r2SCAN run on VMoRh2 [P4/mmm] finished: average Bader volume of V = 9.6 Å^3, average Bader volume of Mo = 13.9 Å^3, average Bader volume of Rh = 16.1 Å^3